Simulation summary

1. Ru6CoNi3 (P4mm), -2.4% biaxial strain in the (001) plane: SOGGA (remark: doubtful) magnetic moment per atom 0.09 μB per atom
2. ZnNi5 (Cmmm), on the lattice of MgNi5: rVV10 magnetic moment per atom 0.35 μB per atom